Calculated properties

F_O defect in a-In-Ga-O (In/Ga = 1/1), in place of an O atom that had three Ga neighbors at 1.85, 1.88 and 2.04 Å, Fermi level at the bottom of the conduction band, with 1/2 F2 and 1/2 O2 as references; HSE06 (remark: a learned potential made the glass; not checked against measurements; one site in one model; includes a lasting rearrangement of the glass); defect formation energy, q = +1 -0.69 eV
gas-phase dissociation SnH2(OMe) → SnH2 + OCH3; ωB97M-V//ωB97X-D3(BJ) (remark: not checked against measurements); BDE at 0 K 2.12 eV
CH3 adsorbed on Si-terminated ZrSi2(021) (axes c < a < b); rev-vdW-DF2; minimum adsorbate–surface C–Si distance 1.93 Å; minimum adsorbate–surface C–Zr distance 2.79 Å; minimum adsorbate–surface H–Zr distance 2.27 Å; longest C–H bond in the adsorbed species 1.13 Å
clean Pt(111), Ru atom (in C8H10O2Ru; bonded to 6 C, and to Pt of the surface) of the adsorbed product of the step Ru(dmbd)(CO)3 → Ru(dmbd)(CO)2* + CO* (dmbd = 2,3-dimethylbutadiene), adsorbed at a surface density of 0.94 × 10¹⁴ per cm²; r2SCAN ΔSCF on r2SCAN+rVV10 geometries (remark: its lab check passed, but had no case like this; the program warned about the relaxation's electronic state; its calibration, in a metal, may not carry over; the product may have lower forms; less sure for a transition metal in a compound); EB(Ru 3d5/2) (EF = 0, calibrated to one experimental line) 280.24 eV
c-In2O3, lead replacing indium (Pb_{In}), Wyckoff 24d, CN = 6 (O), d_avg = 2.19 Å; DD-RSH-CAM (remark: a further charge may be stable; this method missed its lab check); highest stable defect charge state 1 e; lower end of the stable charge-state range 0.00 e
free-standing (001) slab of polar orthorhombic (Pca21) ZrO2 with 6 cation layers, polar axis along c, uptake of 2 NH3 per face per 27 Å² cell, face polarity as cut; r2SCAN+rVV10 (remark: not checked against measurements; the film left that phase as it relaxed, and what it became depends on the search); average M–(μ_2-NH2) bond length at the P− surface 2.21 Å; average net Bader charge of 2-fold cation-coordinated NH2 at the negative polar surface -0.58 e; mean bond distance to the cation for 1-coordinate NH3 on the negatively polarised face 2.34 Å; mean q_Bader of NH3 bound to 1 cation (P− surface) 0.04 e; mean d(M–O_2c) at the P⁻ surface 1.99 Å; mean QTAIM charge of O coordinated by 2 cations at the negative-polarization surface -1.26 e
gaseous ZnH(OH), name: hydrido(hydroxo)zinc; ωB97M-V//ωB97X-D3(BJ) (remark: the ion is at best metastable); Zn 4s weight in the excess-electron MO of the relaxed anion 34 %; H 1s weight in the excess-electron MO of the relaxed anion 16 %; O 2p weight in the excess-electron MO of the relaxed anion 6 %; share of the attached electron's orbital in the relaxed anion not accounted for by the isolated atoms' occupied shells 42 %; rms radius of the added electron's orbital at the anion equilibrium geometry 2.5 Å
cubic BAs [F-43m], Co on B's site, net spin 2 μB at charge 0 and 3 μB at charge -1; r2SCAN; mass-weighted lattice relaxation ΔQ between the 0 and -1 charge states 1.09 amu^½ Å; max. atomic displacement, 0/-1 0.05 Å